| Formula | Space group | Theory | Remark | E_f [eV/atom] |
|---|---|---|---|---|
| cubic Zn4Na4AsP3 | #215 | DFT-PBE | - | -0.27 |
| rhombohedral In7Cu4Sb | #160 | DFT-PBE | - | -0.01 |
| Sn2CSi | P-4m2 | DFT-PBEsol | - | 0.66 |
| monoclinic PtTaSe4 | #10 | rev-vdW-DF2 | - | -0.48 |
| Cr3Sn2O9 | Cc | PBE+U | - | -1.79 |
| trigonal MoTaC2 | #164 | SevenNet-l3i5 (machine-learned potential) | - | -0.02 |
| Mg3Zn3W2N8 | Pm | DFT-PBE | doubtful: it includes the strain energy of another functional's geometry | -0.60 |
| rhombohedral ScNaF4 | #166 | DFT-PBE | - | -3.52 |